GGA-PBEsol run on RbAgF2 (R-3m), (10-10)-oriented surface, 5.9 Å film finished: ionization potential (IP) = 5.0 eV
GGA-PBEsol run on Cs2CuAuCl2Br4 (I4/mmm), (100)-oriented surface, 14.9 Å film finished: ionization potential (IP) = 5.9 eV
HSE run on CuGe2As3 (Cc), (010)-oriented surface, 11.9 Å film finished: ionization potential (IP) = 4.7 eV
MS0 run on Pb6Se5Te (P-3m1), (10-10)-oriented surface, 11.3 Å film finished: ionization potential (IP) = 4.9 eV
r2SCAN+rVV10 run on Ta2W2MoS10, 2D form finished: ionization potential (IP) = 5.9 eV
sX-LDA run on Pb3SSeTe (P21/m), (110)-oriented surface, 7.7 Å film finished: ionization potential (IP) = 5.1 eV
r²SCAN run on Pb4SnSSe4 (C2/m), (010)-oriented surface, 4.3 Å film finished: ionization potential (IP) = 4.8 eV
PBEsol+D3(BJ) run on BaBi2F12 (P-1), 2D form, 2 layers finished: ionization potential (IP) = 10.3 eV
sX-LDA run on Ca2MgO3 (P-3m1), (11-20)-oriented surface, 8.1 Å film finished: ionization potential (IP) = 4.8 eV
optB88-vdW run on MgAs2, slab cut parallel to the (001) plane, about 8 Å thick, with Sb for the outermost As finished: ionization potential (IP) = 4.4 eV
r²SCAN run on Pb3SnSe2Te2 (Cm), (010) surface, 6.6 Å film finished: ionization potential (IP) = 4.6 eV
HISS run on Cu2HgSiSSe3 (Cm), (010)-oriented surface, 8.0 Å film finished: ionization potential (IP) = 6.7 eV
r²SCAN run on Cu2CdSiSe3Te (Cm), (010)-oriented surface, 8.2 Å film finished: ionization potential (IP) = 5.6 eV
HSE run on Mg4NiO5 (C2/m), (100)-oriented surface, 17.1 Å film finished: ionization potential (IP) = 4.1 eV
BLYP run on YCuBi2 (P4/nmm), (100)-oriented surface, 4.5 Å film finished: ionization potential (IP) = 3.5 eV
HSE run on ordered Sn0.5Ge0.5 (P63mc), (10-10)-oriented surface, 11.2 Å film, hydrogen-capped finished: ionization potential (IP) = 4.7 eV
HSE run on TaTi2O6 (P-31m), (11-20)-oriented surface, 5.0 Å film finished: ionization potential (IP) = 5.2 eV
GGA-PBEsol run on GaAlNAs (Pmn21), (100)-oriented surface, 5.2 Å film finished: ionization potential (IP) = 5.1 eV
optB88-vdW run on K2SnBr4 (C2/m), (100)-oriented surface, 6.2 Å film finished: ionization potential (IP) = 5.1 eV
HSE06@PBE run on rutile hafnium(IV) oxide, (001)-oriented surface, 4.8 Å film finished: ionization potential (IP) = 6.0 eV
EV93 run on PbS (P21/m), (010) surface, 6.0 Å film finished: ionization potential (IP) = 4.9 eV [experimental value: PbS (Fm-3m): ionisation energy = 5 eV (photoemission threshold)]
WC run on KAuTe2 (P4/mbm), (100)-oriented surface, 4.0 Å film finished: ionization potential (IP) = 5.0 eV
r2SCAN+SOC run on MgTl2SiTe4 (I-42m), (100)-oriented surface, 8.3 Å film finished: ionization potential (IP) = 5.6 eV
TM run on Pb2SeO4F2 (C2/c), (110)-oriented surface, 8.7 Å film finished: ionization potential (IP) = 6.0 eV